| crystal | space group | functional | result |
|---|---|---|---|
| Ba4In2Te2S5 | P4/mbm | r2SCAN+rVV10 | band centre from the valence band top (filled shells, Te 5s) -10.19 eV; electrons per atom (filled shells, Te 5p) 4.6; band centre from the valence band top (filled shells, Te 5p) -1.61 eV; electrons per atom (filled shells, S 3p) 5.2; band centre from the valence band top (filled shells, S 3p) -1.58 eV |
| PbCuInCl6 (lead copper indium chloride) | P-31c | r2SCAN+rVV10 | band centre from the valence band top (filled shells, In 5s) -7.93 eV; electrons per atom (filled shells, In 5p) 1.4; electrons per atom (filled shells, Cl 3p) 5.5; band centre from the valence band top (filled shells, Cl 3p) -4.21 eV |
| Cu2Al2TeS3 | C2 | DFT-r2SCAN | band centre from the valence band top (filled shells, Te 5p) -2.90 eV; electrons per atom (filled shells, S 3p) 4.8; band centre from the valence band top (filled shells, S 3p) -4.34 eV |
| BaUBr6 (barium uranium bromide) | Cc | r2SCAN+rVV10 | band centre from the valence band top (filled shells, Br 4p) -2.49 eV |
| MnGaIBr4 | P-1 | r2SCAN+U+rVV10 | band centre from the valence band top (filled shells, I 5p) -1.33 eV; electrons per atom (filled shells, Br 4p) 5.3; band centre from the valence band top (filled shells, Br 4p) -2.73 eV |
| RbCuPu2S4 (rubidium copper plutonium sulfide) | Cmcm | DFT-r2SCAN | band centre from the valence band top (filled shells, Pu 5f) -0.83 eV; electrons per atom (filled shells, S 3p) 4.7; band centre from the valence band top (filled shells, S 3p) -3.33 eV |
| Pb3AtBr5 | C2/m | r2SCAN+rVV10 | band centre from the valence band top (filled shells, Br 4p) -2.00 eV |
| MnAs4S7 | C2/m | r2SCAN+rVV10 | band centre from the valence band top (filled shells, S 3p) -3.34 eV |
| FrAuNpTe3 (francium gold neptunium telluride) | Cmcm | r2SCAN+rVV10 | band centre from the valence band top (filled shells, Te 5s) -10.68 eV; electrons per atom (filled shells, Te 5p) 4.5; band centre from the valence band top (filled shells, Te 5p) -2.05 eV |
| Rb3Tl3HgCl8 (rubidium thallium mercury chloride) | R-3m | r2SCAN+rVV10 | band centre from the valence band top (filled shells, Hg 5d) -5.14 eV; electrons per atom (filled shells, Cl 3p) 5.6; band centre from the valence band top (filled shells, Cl 3p) -1.47 eV |
| Rb2CuPS4 | Fddd | r2SCAN+rVV10 | band centre from the valence band top (filled shells, S 3p) -3.37 eV |
| Na2AgPuI6 (sodium silver plutonium iodide) | R3 | r2SCAN+U | band centre from the valence band top (filled shells, I 5p) -1.62 eV |